Computed values

1. simple cubic Ge [Pm-3m], (111) surface, 6.2 Å film: WC density of states N(E) averaged over approximately E$_F$ ± 0.2 eV 0.774 states/eV per atom